Computed values

LAK on r2SCAN geometries run on amorphous InGaZnO4 (a-InGaZnO4), Zn atom (bonded to 4 O; 3.93 Å from the defect) at interstitial H (charge -1; as H on metal; nearest metals Ga at 1.6 Å, Zn at 2.9 Å, Ga at 3.2 Å, In at 3.2 Å and Ga at 3.3 Å) (remark: such values missed their lab check; a learned potential made the glass; usually not the lowest form at this charge) finished: ⁶⁷Zn NMR quadrupolar coupling parameter C_Q = 16.3 MHz